{"formula": "amorphous phase of In-Ga-Zn-O with 4:2:3 cation stoichiometry", "case": "H atom (neighbours In at 1.80 Å (which has 4 O), Zn at 1.85 Å (3 O); nearest O at 2.80 and 2.81 Å) at an O vacancy holding one H (charge 0; as H on metal; the missing O was bonded to 2 In and 1 Zn; nearest metals Zn at 1.8 Å, In at 1.8 Å, In at 3.3 Å, Ga at 3.5 Å and In at 3.5 Å)", "xc": "HSE06 on r2SCAN geometries", "remark": "not checked against measurements; a learned potential made the glass; it may ionize in a larger cell; this form is never the stable one in HSE06", "¹H a_iso [MHz]": 16.8, "¹H HFCC (smallest-magnitude principal component) [MHz]": 15.9, "second-strongest principal hyperfine coupling to the hydrogen-1 nucleus [MHz]": 16.3, "principal ¹H hyperfine coupling constant of greatest magnitude [MHz]": 18.3}
{"formula": "a-InGaO (In:Ga = 3:1)", "case": "H atom (neighbours In at 1.86 Å (which has 4 O), In at 2.14 Å (5 O); nearest O at 2.56 and 2.70 Å) at an O vacancy with one H 2.6 Å away (charge 0; as H on metal; the missing O was bonded to 2 In and 1 Ga; the metals nearest to the vacant site are Ga at 1.9 Å, In at 2.3 Å, In at 2.3 Å, Ga at 3.0 Å and In at 3.4 Å)", "xc": "HSE06 on r2SCAN geometries", "remark": "not checked against measurements; a learned potential made the glass; this form is never the stable one in HSE06", "¹H a_iso [MHz]": 78.8, "¹H HFCC (smallest-magnitude principal component) [MHz]": 76.7, "second-strongest principal hyperfine coupling to the hydrogen-1 nucleus [MHz]": 77.2, "principal ¹H hyperfine coupling constant of greatest magnitude [MHz]": 82.6}
{"formula": "amorphous phase of In-Ga-Zn-O with 1:3:6 cation stoichiometry", "case": "H that isn't a hydroxyl's at an O vacancy holding one H (charge 0; with one electron trapped on metals)", "xc": "LAK on r2SCAN geometries", "remark": "not checked against measurements; a learned potential made the glass; such forms are almost never the stable ones; some sites may ionize in a larger cell", "mean ¹H Fermi contact hyperfine coupling across 28 sites [MHz]": 54, "minimum isotropic ¹H hyperfine coupling constant over 28 sites [MHz]": 2.0, "maximum ¹H Fermi contact term among 28 sites [MHz]": 220, "spread (1 s.d.) of the isotropic hyperfine constant a_iso of ¹H among 28 sites [MHz]": 61, "isotropic ¹H hyperfine coupling, mean over the 9 sites where it's bonded to 1 Ga and 1 Zn [MHz]": 43}